DFT results

We ran r²SCAN on FeSn4Y2 (Amm2) and found that its NN Fe–Sn separation is 2.49 angstrom, its dNN(Sn–Sn) is 2.96 angstrom and its NN Y–Sn separation is 3.21 angstrom. We ran r²SCAN on Mg2Ni3Sb (R-3m) and found that its Ni 3d PDOS at EF (states/eV/Ni atom) is 0.57, its Sb 5s PDOS at EF (states/eV/Sb atom) is 0.072 and its Sb 5p PDOS at EF (states/eV/Sb atom) is 0.35. We ran r2SCAN+rVV10 on GaI4Y (C2/m) and found that its effective hole mass along a direction tilted 14° from the c axis is 0.35 m_e, its mh* along b is 0.63 m_e and its m* of holes at 14° from the normal to (100) is 1.1 m_e. We ran r²SCAN on CaIr4Mg (F-43m) and found that its imaginary part of the interband dielectric function at 0.5 eV is 58, its imaginary part of the interband dielectric function at 0.75 eV is 54, its imaginary part of the interband dielectric function at 1 eV is 44, its imaginary part of the interband dielectric function at 1.25 eV is 44, its imaginary part of the interband dielectric function at 1.5 eV is 49 and its imaginary part of the interband dielectric function at 2 eV is 37. When LaRhSi2 (R-3m) is calculated with r²SCAN, the mean atoms-in-molecules (AIM) basin volume for La is 22.4 Å³, the mean atoms-in-molecules (AIM) basin volume for Rh is 21.3 Å³ and the mean atoms-in-molecules (AIM) basin volume for Si is 17.0 Å³. We ran r2SCAN+rVV10 on Cl4F2Rb2Re (C2/m) and found that its calculated band-gap energy is 1.7 eV. When AuCaMg (P4/nmm) is calculated with r²SCAN, the elastic stiffness C11 is 69.8 GPa, the elastic stiffness C12 is 40.5 GPa, the elastic stiffness C13 is 41.2 GPa, the elastic stiffness C33 is 80.2 GPa, the elastic stiffness C44 is 25.1 GPa and the elastic stiffness C66 is 26.7 GPa. We ran r²SCAN on Ga2LaMgPd (Imm2) and found that its NN Pd–Ga separation is 2.51 angstrom, its NN Mg–Pd separation is 2.60 angstrom and its NN La–Ga separation is 3.26 angstrom. When CeH2HoI4 (P-6m2) is calculated with r2SCAN+rVV10, the VB effective density of states at 300 K is 7.8e+20 cm^-3, the VB1–VB2 splitting in the spin channel of the VBM is 1.30 eV and the separation of the valence-band edges of the two spin channels is 1.31 eV. We ran r2SCAN+rVV10 on Fr2PdBi2 (Cmcm) and found that its mean atoms-in-molecules (AIM) basin volume for Fr is 45.1 Å³, its mean atoms-in-molecules (AIM) basin volume for Pd is 24.9 Å³ and its mean atoms-in-molecules (AIM) basin volume for Bi is 46.5 Å³. We ran r2SCAN+U shifted to the HSE06 gap on SrNi2TeO6 (R3) and found that its photon energy at which the direct absorption coefficient reaches 1 μm⁻¹ is 4.17 eV, its calculated excess of the optical onset over the energy gap is 0.53 eV, its photon energy at which the direct absorption coefficient reaches 10 μm⁻¹ is 4.38 eV, its coefficient of direct absorption for 589 nm light is 0.00 per μm and its photovoltaic efficiency limit of a 0.5 μm film from direct optical transitions is 0.0 %. We ran r²SCAN on IrTa2V (Fm-3m) and found that its mean atoms-in-molecules (AIM) basin volume for Ta is 14.4 Å³, its mean atoms-in-molecules (AIM) basin volume for V is 11.8 Å³ and its mean atoms-in-molecules (AIM) basin volume for Ir is 22.0 Å³.